| compound | symmetry | theory | remark | energy of mixing from LaTeF and YTeF in the R-3m structure [meV/atom] |
|---|---|---|---|---|
| LaY3Te4F4 | P2/m | DFT-HSE06 | doubtful: the cell and its end members may not have kept one structure | 45.55 |
| La3YTe4F4 | P2/m | DFT-HSE06 | doubtful: the cell and its end members may not have kept one structure | 46.78 |